DFT results

Compound & Functional & Signed vertical distance of Ag above the clean slab's top atoms [Å] & off-center displacement of Ag [Å] & Nearest-neighbor Ag–Ru distance [Å] & net Bader charge of Ag [e] & Maximum displacement of the host atoms [Å] \\
\hline
silver incorporated substitutionally at one site in the highest atomic plane of the stepped ruthenium (10$\bar{1}$5) surface & rev-vdW-DF2 & 0.34 & 0.35 & 2.81 & -0.12 & 0.08 \\